Calculated properties

compound & symmetry & functional & heat of formation [eV atom⁻¹] & observed \\
\hline
NaRb3Ge4 & #115 & r2SCAN & -0.2 & - \\
La2YGa & P4/mmm & r2SCAN+rVV10 & -0.3 & - \\
t-Na3SbS4 & - & r2SCAN+rVV10 & -0.9 & - \\
GaLiGe2N4 & #82 & r2SCAN+rVV10 & -0.6 & - \\
RhV3 & #223 & r2SCAN & -0.4 & - \\
ThOSe & P4/nmm & r2SCAN & -3.2 & - \\
BiSbP2O8 & #6 & r2SCAN & -2.1 & - \\
LuLa5F18 & #1 & r2SCAN & -4.5 & - \\
NbNaS6 & #9 & r2SCAN & -0.8 & - \\
Mo3RaS3 & #176 & r2SCAN+rVV10 & -1.1 & - \\
Sc2Mo2AlC2N & P63/mmc & r2SCAN & -0.9 & - \\
Ga4In2O9 & #165 & r2SCAN & -1.9 & - \\
SnCuYb & #186 & r2SCAN & -0.5 & - \\
SrLiH2F & #123 & r2SCAN & -1.6 & - \\
ZnHf2H2 & #139 & r2SCAN & -0.4 & - \\
KIF6 & #148 & vdW-DF3-opt2 & -2.0 & - \\
ZrIBr & #187 & r2SCAN+rVV10 & -1.2 & - \\
Ru3NiLi2Si2 & #166 & r2SCAN & -0.3 & - \\
TlSbS2 & P21/m & PBE & -0.3 & - \\
Th2PoTe & #225 & r2SCAN+rVV10 & -1.1 & - \\
Tl6Ca2N & #164 & r2SCAN+rVV10 & -0.4 & - \\
ZnSrSi & #194 & r2SCAN+rVV10 & -0.5 & - \\
SnIn2I4 & #55 & r2SCAN+rVV10 & -0.5 & - \\
Be2ScP2 & #164 & PBE & -0.7 & - \\
GaTeI & #31 & r2SCAN+rVV10 & -0.5 & - \\
LiGaO2 & Pmc21 & HSE06 & -2.1 & - \\
LiBO2 & #122 & r2SCAN & -2.6 & LiBO2 (P21/c): formation enthalpy = -1032.2 kJ/mol (298.15 K) \\
AlGaPt & #216 & PBE & -0.7 & - \\
Y3MgN & Cmcm & r2SCAN+rVV10 & -0.8 & - \\
cubic SrF2 & - & HSE06 & -4.1 & formation enthalpy = -1216.3 kJ/mol (298 K) \\
Lu2Ge2O7 & #12 & r2SCAN & -2.8 & - \\
CsCl-type CdLa & #221 & PBEsol & -0.3 & - \\